According to GGA-PBEsol, a sheet of ZrSe2 has an ionization potential (IP) of 5.53 eV.